Computed values

LAK on r²SCAN geometries gives a Zn atom (bonded to 4 O; 3.66 Å from the defect) at interstitial H (charge -1; as H on metal; nearest metals Zn at 1.6 Å, Zn at 1.7 Å, In at 3.2 Å, In at 3.2 Å and Ga at 3.3 Å) in amorphous form of InGaZnO4 (remark: such values missed their lab check; a learned potential made the glass; usually not the lowest form at this charge) a ⁶⁷Zn quadrupolar coupling constant C_Q of 38.3 MHz.